{"compound": "LuSc3(BO3)4", "space_group": "P-1", "method": "r2SCAN", "average net Bader charge per Lu atom [e]": 2.29, "average net Bader charge per Sc atom [e]": 2.19, "average net Bader charge per B atom [e]": 2.42, "average net Bader charge per O atom [e]": -1.55}